When Zr3TiO8 [Pmm2] is calculated with DFT (LDA), the volume is 11 Å³ per atom.
We ran DFT (LDA) on ZrTiCo2As2 (zirconium titanium cobalt arsenide) [#115] and found that its energy of formation is -0.9 eV per atom.
We ran DFT (r2SCAN) on a sheet of ZrSe2 and found that its electron affinity is 5.1 eV.
When GeGa2Te4 [I-4m2] is calculated with DFT (PBE), the energy of formation is -0.1 eV per atom.
We ran PET-OMAD-S (machine-learned potential) on ordered In0.125Al0.875N [#156] and found that its energy of formation is -1.3 eV per atom.
When Lu2CaS4 [Fd-3m] is calculated with HSE06@PBE, the calculated band gap is 3.7 eV.
When ordered Zr0.25Ti1.75N [#38] (-2% axial strain in the [001] direction) is calculated with DFT (PBE), the lattice constant a is 6.173 Å, the lattice constant b is 7.038 Å, the lattice constant c is 7.037 Å, the density is 5.240 g/cm³, the mean distance to the nearest neighbour is 2.067 Å and the shortest distance from Ti to its first shell of neighbours is 2.008 Å.
When a 2D form of ordered In0.5Ga0.5Se (-1.6% in-plane uniaxial strain perpendicular to the shortest lattice vector) is calculated with DFT (PBE) (remark: without LO-TO splitting), the top optical phonon is 263 cm⁻¹.
When ZnSiN2 [R3m] (-1.2% biaxial strain in the (0001) plane) is calculated with PET-OMat-S+D3(BJ) (machine-learned potential), the volume is 10 Å³ per atom.
We ran PET-OMat-S (machine-learned potential) on Ru2Co2Cu3Al7 [P4mm] and found that its elastic constant C44 is 96.77 GPa.
When ordered Cd0.6Hg0.4Te [#160] (pressurized to 1 GPa) is calculated with DFT (r2SCAN), the volume is 35 Å³ per atom.
We ran DFT (PBEsol) on NaAuC2N2 [#148] (pressurized to 2.5 GPa) (remark: doubtful) and found that its hole mass (harmonic mean over directions) is 0.173 m_e.
When IrNiGe2 [Pmn21] is calculated with PET-OMat-S (machine-learned potential) (remark: without LO-TO splitting), the top optical phonon is 272 cm⁻¹.
When HfW3Mo2N6 (hafnium tungsten molybdenum nitride) [#164] is calculated with RPBE, the density of states within about 0.4 eV of the Fermi level is 0.413 states/eV per atom.
When ordered Ge0.25Si0.75 [#156] (biaxially strained by -2.4% in the (0001) plane) is calculated with Tersoff (force field), the volume is 20 Å³ per atom.
When double perovskite Cs2NaScCl6 [Fm-3m] is calculated with PET-MAD-S 1.6 (machine-learned potential), the bulk modulus is 23 GPa.